With PBE0-D3(BJ), we obtain for gaseous Ag(OH) a Ag-O distance (centre to ligand) of 2.013 Å, an intrinsic atomic orbital charge on the central Ag of 0.61 e and a Bader charge on the central Ag of 0.56 e.
With DFT (r2SCAN), we obtain for a single O atom inserted into amorphous MoN (most stable site in one supercell, with Mo atoms at 1.96, 2.01 and 2.31 Å) (remark: a most stable site has a host atom moved to another place, and a lower one may have been missed; a learned potential made the glass) a Bader charge of O of -1.12 e, a rough partial volume of O of 3.7 Å³ and a largest displacement of a host atom (one of N) of 2.99 Å.
Calculations on an O vacancy near the interface of amorphous HfO2 on amorphous InGaZnO4 (4.0 Å into the amorphous InGaZnO4 from interface 1, at a site bonded to 3 Ga, Fermi level at the VBM of amorphous InGaZnO4, against O2 molecules) with DFT (r2SCAN) (remark: one site in one model; not converged with the cell's size; not checked against measurements) yield a formation energy (charge +1) of 2.79 eV and a formation energy (charge 0) of 4.19 eV.
Calculations on tetragonal (P42/nmc) HfO$_{2}$ doped with 6.25 at.% Si (cation basis) (ε$_{xx}$ = ε$_{yy}$ = -2% referred to the polar phase's (111) plane, this phase's own lowest-energy orientation, one SQS realization, Hf$_{30}$Si$_{2}$O$_{64}$) with DFT (LDA) (remark: the same calculation in r2SCAN+rVV10 missed its lab check; the tetragonal cell is distorted, and is tetragonal only on average) yield an energy relative to the polar Pca21 film of -57.0 meV per formula unit.
With PBE0-D3(BJ)//ωB97X-D3(BJ), we obtain for the gas-phase reaction RuCp2 + SiH(NH2)3 → RuHCp + Si(NH2)3(cyclo[CHCHCHCHCH]) (second reactant: a molecular model of a hydride on nitride; surface modeled: silicon nitride) (remark: not checked against measurements) a reaction enthalpy at 298 K of 340.3 kJ/mol.
With RPBE//r2SCAN+rVV10, we obtain for the reaction PH3(g) → PH2* + H* (dissociative adsorption) at the two atoms of the upper terrace's last dimer (bare Si and bare Si) on adsorbate-free Si(001)-2×1 with SB steps in the rebonded configuration (4.73 nm² surface cell) (remark: not checked against measurements; a bare dimer is flat rather than buckled in some state; a structure isn't fully relaxed; other bonds change too; the steps were kept buckled, though a level form with spins is lower in some methods) a reaction energy (from the separated reactants to the product) of -1.71 eV.
With r2SCAN+rVV10, we obtain for Na$_{\mathrm{As}}$ in monoclinic As$_{2}$Se$_{3}$ (site 4e (3 × Se, mean bond length 2.42 Å)) a distance from the Na atom to its nearest neighbour, Se (charge -2) of 2.84 Å and a displacement of the Na atom from the lattice site (charge -2) of 0.54 Å.
With LAK on r2SCAN geometries, we obtain for an O atom (bonded to 2 In, 1 Ga and 1 Zn; 2.70 Å from the defect) at interstitial H (charge -1; as H on metal; nearest metals Zn at 1.7 Å, In at 1.8 Å, Ga at 3.0 Å, Zn at 3.0 Å and Ga at 3.5 Å) in a-InGaZnO$_{4}$ (cooling rate 270 K/ps) (remark: such values missed their lab check; a learned potential made the glass; usually not the lowest form at this charge) a quadrupole coupling C_Q of ¹⁷O of -3.09 MHz.
With ωB97M-V//ωB97X-D3(BJ), we obtain for the insertion channel of the gas-phase SiCl$_{2}$ + SiBr$_{4}$ reaction leading to SiBr$_{3}$SiBrCl$_{2}$ a reaction enthalpy at 298 K of -140.0 kJ/mol, a Gibbs energy of reaction at 100 °C and 1 bar of -79.4 kJ/mol, a Gibbs energy of reaction at 200 °C and 1 bar of -61.9 kJ/mol, a Gibbs energy of reaction at 300 °C and 1 bar of -44.4 kJ/mol and a Gibbs energy of reaction at 400 °C and 1 bar of -26.8 kJ/mol.
With r2SCAN+rVV10 with PBEsol's Born charges and ε∞, we obtain for perovskite BaTiO$_{3}$ with 1 V_Ba + 1 V_O per 8 f.u. (stress-free monoclinic cell (Cm), most stable ordering examined, a ≤ b ≤ c in pseudocubic notation, constant-strain values for one domain at 0 K) (remark: this method missed its lab check; seems to include a switch that may be irreversible; the cell is polar, so this may be a frozen ferroelectric's response) a permittivity between fields of ±1 MV/cm (along b) of 212, a polarization induced by 1 MV/cm (along b, in the stiffer sense) of 12.83 μC/cm², an energy density stored at 1 MV/cm (along b, in the stiffer sense) of 4.28 J/cm³, a polarization induced by 1 MV/cm (along b, in the softer sense) of 24.58 μC/cm² and an energy density stored at 1 MV/cm (along b, in the softer sense) of 15.04 J/cm³.
With scalar-relativistic r2SCAN, we obtain for the isolated neutral Al–As diatomic system (lowest-energy spin-unrestricted solution found) a net number of unpaired spins (0.2 Å apart) of 2, a net number of unpaired spins (0.25 Å apart) of 2, a net number of unpaired spins (0.3 Å apart) of 2, a net number of unpaired spins (0.35 Å apart) of 2, a net number of unpaired spins (0.4 Å apart) of 0.00 and a net number of unpaired spins (0.45 Å apart) of 0.00.
With r2SCAN+rVV10, we obtain for EtOH adsorbed on AlN(0001), with NH2 on three in four of the top Al atoms and NH3 on the rest (molecular adsorption, coverage 1.00 nm⁻²) (remark: the slab has an unscreened polarization field) a shortest hydrogen bond (O-H···N, from the adsorbate's H to the acceptor) of 1.91 Å and a largest change in O-H bond length on adsorption of 0.021 Å.
With detailed balance with unit sticking on rev-vdW-DF2, we obtain for SiCl$_{3}$N(CH$_{3}$)$_{2}$ on the Si-terminated (10$\bar{1}$2) surface of TaSi$_{2}$ (remark: this method missed its lab check on binding energies) a log10 of the desorption rate constant in s⁻¹ (200 °C) of 10.7, a log10 of the desorption rate constant in s⁻¹ (300 °C) of 11.8 and a log10 of the desorption rate constant in s⁻¹ (400 °C) of 12.6.
With DFT (r2SCAN), we obtain for Cl at the Σ3 (110) twist grain boundary in bcc Mo (one solute atom per 0.84 nm²) (remark: only its sign was checked against measurements) a Rice-Wang change in the work of separation per solute atom (negative if embrittling) (solute left where the cleavage finds it) of -4.49 eV and a change in the work of separation per area (solute left where the cleavage finds it) of -0.85 J/m².
With HSE06 + one-dimensional multiphonon theory, we obtain for Bi$_{\mathrm{Si}}$ in α-quartz O$_{2}$Si (spin-polarized, total moment 1 μB at charge state 0 and 0 μB at charge state -1) (remark: one vibration describes it poorly; other routes probably dominate; such values missed their lab check badly, and real capture can be far faster) a direct multiphonon capture cross-section at 300 K (hole capture at charge -1) of 1.4e-22 cm², a direct multiphonon capture cross-section at 150 K (hole capture at charge -1) of 1.3e-22 cm², a direct multiphonon capture cross-section at 450 K (hole capture at charge -1) of 2.5e-22 cm², a direct multiphonon capture coefficient at 300 K (hole capture at charge -1) of 7.9e-16 cm³/s and an activation energy of the capture cross-section near 300 K (hole capture at charge -1) of 0.02 eV.
With DFT (LDA), we obtain for a 5-layer stack of WSe2 in AbA CaC BcB CbC BcB stacking (atomic planes listed from the bottom, A/B/C for anions and a/b/c for cations) (remark: not checked against measurements) a spacing between the facing atomic planes of layers 1 and 2 (from the bottom) of 3.081 Å, a spacing between the facing atomic planes of layers 2 and 3 (from the bottom) of 3.090 Å, a spacing between the facing atomic planes of layers 3 and 4 (from the bottom) of 3.075 Å and a spacing between the facing atomic planes of layers 4 and 5 (from the bottom) of 3.066 Å.